According to GGA-PBEsol, the band of the Mo-Cl stretch of Cl bonded to Mo (mixed with the skeletal bend at Mo bonded to Cl, two O and Si; one mode per cell) at the reacting site after the step Si-H* + MoO2Cl2 → Si-MoO2Cl* + HCl on H-terminated Si0.5Ge0.5(100)-(2×1) (one H per dimer atom) (supercell cross-section 1.2 nm²) (remark: not checked against measurements; one random arrangement of the alloy; the product may have lower forms; rough, from few k-points) has an infrared intensity (per cell, summed over both in-plane directions) of 80 km/mol.
According to LDA, tetragonal (P42/nmc) HfO2 with La on 6.25% of the cation sites and Mo on 3.12% of the cation sites (stress-free, one quasi-random Hf29La2MoO64 cell) (remark: the same calculation in r2SCAN+rVV10 missed its lab check; the tetragonal cell is distorted, and is tetragonal only on average) has an energy relative to the polar Pca21 phase of 13.8 meV per formula unit.